Computed values

Formula, System, Functional, Remark, log10 of the uptake rate ratio of Mo(110) to Si3N4 at 150 °C, log10 of the uptake rate ratio of Mo(110) to Si3N4 at 250 °C, log10 of the uptake rate ratio of Mo(110) to Si3N4 at 350 °C
"clean Mo(110) vs. a-Si3N4, σ(NH2) = 4.3 nm⁻², σ(NH) = 4.3 nm⁻²", "initial uptake of Mo(CO)6 after the inhibitor 1,3-dimethylimidazol-2-ylidene (100 Pa; a full layer wherever it stays), P_prec = 10 Pa", transition-state theory on r2SCAN+rVV10 (no better than guessing on published processes), "this method missed its lab check on sticking probabilities; first steps on ideal surfaces, not a film's selectivity; one patch of a glass that a learned potential made; the slab has a lower form; this approach missed its lab check on selectivity; uptake on Mo(110) may be too high", -6.9, -6.2, -5.8